Calculated properties

Formula & Symmetry & Method & Ratio of c-axis electrical conductivity to relaxation time at room temperature without doping [×10¹⁸ per Ω m s] & Ratio of c-axis electrical conductivity to relaxation time at 600 K without doping [×10¹⁸ per Ω m s] & Ratio of c-axis electrical conductivity to relaxation time at 900 K without doping [×10¹⁸ per Ω m s] \\
\hline
Ca$_2$InN & Cmcm, No. 63 & HSE06 with spin–orbit coupling & 130 & 130 & 130 \\